Computed values

Calculations on Na2US3 in C2/m, monoclinic with r2SCAN meta-GGA yield a U local moment of 1.94 μB.

With r2SCAN+U, we obtain for Cs2Cu2PuO6 in C2/m, monoclinic a Cu local moment of -0.38 μB and a Pu local moment of 1.48 μB.

Calculations on Tl2UNpS6 in P21/c, monoclinic with r2SCAN+rVV10 yield a U local moment of 0.16 μB and a Np local moment of 2.88 μB.

With r2SCAN meta-GGA, we obtain for KBa2WO6 in P21/c, monoclinic a W local moment of -0.04 μB.

Calculations on Tl3AlCr2Se6 in C2/m, monoclinic with r2SCAN meta-GGA yield an Al local moment of 0.05 μB and a Cr local moment of 2.98 μB.

With r2SCAN+rVV10, we obtain for Cs2Hg2UCl6 in C2/m a U local moment of 1.89 μB.

Calculations on Mn2Pd3Au3 in Immm with r2SCAN meta-GGA yield a Mn local moment of 4.14 μB.

With r2SCAN meta-GGA, we obtain for Y4Co in Fdd2, orthorhombic a Co local moment of -0.13 μB.

With r2SCAN+U, we obtain for Rb2CoPdCl6 in R-3m a Co local moment of 2.54 μB, a Pd local moment of -1.17 μB and a Cl local moment of -0.06 μB.

With r2SCAN+U, we obtain for Ca2CoFeO6 in P-1, triclinic a Co local moment of 2.68 μB and a Fe local moment of 3.13 μB.

With r2SCAN meta-GGA, we obtain for MnCoB2 in Amm2 a Mn local moment of 2.56 μB and a Co local moment of 1.06 μB.

With r2SCAN+U, we obtain for Cs2KPuCl6 in P21/c, monoclinic a Pu local moment of 4.71 μB.

With r2SCAN+U, we obtain for K4Na2Fe(HF2)3F6 in P2, monoclinic a Fe local moment of 4.08 μB.

With r2SCAN meta-GGA, we obtain for ZrFePt2 in I4/mmm, tetragonal a Zr local moment of -0.22 μB, a Fe local moment of 2.99 μB and a Pt local moment of 0.13 μB.

Calculations on Sc14HfNb in Amm2, orthorhombic with r2SCAN meta-GGA yield a Nb local moment of -0.35 μB.

With r2SCAN+U+rVV10, we obtain for Tl3Mn2I8 in C2/m, monoclinic a Mn local moment of 4.47 μB.